Calculated properties

r2SCAN meta-GGA predicts that orthorhombic Ce$_2$GaAl$_5$ [Amm2, No. 38] has a states at the Fermi level per eV per atom of its element (Ce 5d) of 0.47, a states at the Fermi level per eV per atom of its element (Ce 4f) of 1.52, a states at the Fermi level per eV per atom of its element (Ga 4s) of 0.024, a states at the Fermi level per eV per atom of its element (Ga 4p) of 0.18 and a states at the Fermi level per eV per atom of its element (Al 3p) of 0.21.
r2SCAN+U gives hexagonal BaFeO$_3$ [P6$_3$/mmc, No. 194] a states at the Fermi level per eV per atom of its element (Ba 5d) of 0.008, a states at the Fermi level per eV per atom of its element (Fe 3d) of 0.091 and a states at the Fermi level per eV per atom of its element (O 2p) of 0.091.
r2SCAN meta-GGA gives MnNiPt6 [P4/mmm] a states at the Fermi level per eV per atom of its element (Mn 3d) of 0.20, a states at the Fermi level per eV per atom of its element (Ni 3d) of 1.25 and a states at the Fermi level per eV per atom of its element (Pt 5d) of 0.86.
r2SCAN meta-GGA gives trigonal YMg$_2$P$_2$ [P$\bar{3}$m1, No. 164] a states at the Fermi level per eV per atom of its element (Y 4d) of 0.96 and a states at the Fermi level per eV per atom of its element (P 3p) of 0.075.
r2SCAN meta-GGA predicts that Nb5Rh [Cmmm] has a states at the Fermi level per eV per atom of its element (Nb 4d) of 0.56 and a states at the Fermi level per eV per atom of its element (Rh 4d) of 0.40.
r2SCAN meta-GGA predicts that cubic Ba$_2$InTeO$_6$ [Fm$\bar{3}$m, No. 225] has a states at the Fermi level per eV per atom of its element (Ba 5d) of 0.002, a states at the Fermi level per eV per atom of its element (In 5s) of 0.061, a states at the Fermi level per eV per atom of its element (In 5p) of 0.069, a states at the Fermi level per eV per atom of its element (Te 5s) of 0.28, a states at the Fermi level per eV per atom of its element (Te 5p) of 0.014 and a states at the Fermi level per eV per atom of its element (O 2p) of 0.084.
r2SCAN meta-GGA predicts that tetragonal Ti$_5$FeIr$_4$ [P4/mmm, No. 123] has a states at the Fermi level per eV per atom of its element (Ti 3d) of 0.99, a states at the Fermi level per eV per atom of its element (Fe 3d) of 0.44 and a states at the Fermi level per eV per atom of its element (Ir 5d) of 0.33.
r2SCAN meta-GGA gives tetragonal W$_4$Rh$_5$Zn [P4/mmm, No. 123] a states at the Fermi level per eV per atom of its element (W 5d) of 0.54, a states at the Fermi level per eV per atom of its element (Rh 4d) of 0.33 and a states at the Fermi level per eV per atom of its element (Zn 3d) of 0.014.
r2SCAN meta-GGA predicts that Ti2Co2Ag [P4/mbm] has a states at the Fermi level per eV per atom of its element (Ti 3d) of 0.69, a states at the Fermi level per eV per atom of its element (Co 3d) of 0.40 and a states at the Fermi level per eV per atom of its element (Ag 4d) of 0.037.
r2SCAN meta-GGA gives monoclinic Sr$_3$In$_4$Al$_2$ [C2/m, No. 12] a states at the Fermi level per eV per atom of its element (Sr 4d) of 0.34, a states at the Fermi level per eV per atom of its element (In 5s) of 0.022, a states at the Fermi level per eV per atom of its element (In 5p) of 0.33 and a states at the Fermi level per eV per atom of its element (Al 3p) of 0.21.
r2SCAN meta-GGA gives orthorhombic Ti$_2$Nb$_3$B$_6$ [Cmmm, No. 65] a states at the Fermi level per eV per atom of its element (Ti 3d) of 0.40, a states at the Fermi level per eV per atom of its element (Nb 4d) of 0.35 and a states at the Fermi level per eV per atom of its element (B 2p) of 0.041.
r2SCAN meta-GGA gives tetragonal Y$_3$Pd$_{12}$Sb [P4/mmm, No. 123] a states at the Fermi level per eV per atom of its element (Y 4d) of 0.29, a states at the Fermi level per eV per atom of its element (Pd 4d) of 0.12, a states at the Fermi level per eV per atom of its element (Sb 5s) of 0.027 and a states at the Fermi level per eV per atom of its element (Sb 5p) of 0.49.